r²SCAN run on MgAl2Si6O16 in No. 1 finished: highest polar longitudinal frequency = 1252 cm-1
r2SCAN + spin-orbit coupling run on Sr2Bi2O5 in No. 62, holes finished: Seebeck coefficient at 900 K (doping 1e+18 per cm³) = 763 μV/K, Seebeck coefficient at 900 K (doping 1e+19 per cm³) = 565 μV/K, Seebeck coefficient at 900 K (doping 1e+20 per cm³) = 367 μV/K, Seebeck coefficient at 900 K (doping 1e+21 per cm³) = 172 μV/K